First-principles data

Task: estimate the DFT (r2SCAN) result for a (001)-oriented AcAsS surface (P4mm, No. 99).
Answer: surface formation energy 0.56 J/m2

Q: What does r2SCAN+rVV10 give for a (111)-oriented AgBa2Sb surface (Fm-3m, No. 225) (remark: may be polar)?
A: The surface formation energy is 0.64 J/m2.

Q: What does r2SCAN+rVV10 give for a (100)-oriented silver monoiodide surface (C2/c, No. 15)?
A: The surface formation energy is 0.13 J/m2.

Q: What does r2SCAN+rVV10 give for a (100)-oriented tantalum disulphide surface (Ama2, No. 40)?
A: The surface formation energy is 0.15 J/m2.

Task: estimate the DFT (r2SCAN) result for the (11-20) surface of InGa3Sb3As (P63mc).
Answer: surface formation energy 0.43 J/m2

Task: estimate the r2SCAN+rVV10 result for a (001)-oriented Ba2HLuO3 surface (P4/nmm, No. 129).
Answer: surface formation energy 0.36 J/m2

Q: What does r2SCAN+rVV10 give for the (10-14) surface of Ba2Sr2MgCdMo2O12 (R-3)?
A: The surface formation energy is 1.27 J/m2.

Q: What does r2SCAN+rVV10 give for a (10-10)-oriented ordered CdTe0.8Se0.2 surface (P3m1, No. 156)?
A: The surface formation energy is 0.33 J/m2.

Q: What does DFT-PBEsol give for the (010) surface of VCoB3 (Cmcm) (no spin)?
A: The surface formation energy is 2.85 J/m2.

Task: estimate the DFT (r2SCAN) result for a (11-1)-oriented Fe8Ga surface (C2/m, No. 12).
Answer: surface formation energy 2.50 J/m2

Q: What does DFT (r2SCAN) give for a (11-21)-oriented BeIrZr surface (P-62m, No. 189)?
A: The surface formation energy is 2.27 J/m2.

Q: What does DFT (r2SCAN) give for a (10-10)-oriented HLi11N4 surface (P63mc, No. 186) (remark: may be polar)?
A: The surface formation energy is 1.21 J/m2.